Simulation summary

crystal & space group & case & functional & average DOS within approximately ±0.2 eV of the Fermi level [states/eV per atom] & spin polarization near the Fermi level [%] & maximum site-projected spin moment [Bohr magnetons] \\
\hline
RhNi4 & I4/mmm & (101) surface, 10.0 Å film & r2SCAN & 1.027 & -63.07 & 0.964 \\